AgGaY₂ in P4/mmm, #123, on the lattice of Y2CuGa
functional: HSE06 hybrid DFT
DOS within ~0.2 eV of E_F: 0.479 states/eV per atom
mean magnitude of the group velocity on the Fermi surface: 4.775 10⁵ m/s

Al₂GaHf in I4/mmm, #139
functional: DFT-LDA
DOS within ~0.2 eV of E_F: 0.281 states/eV per atom
mean magnitude of the group velocity on the Fermi surface: 7.285 10⁵ m/s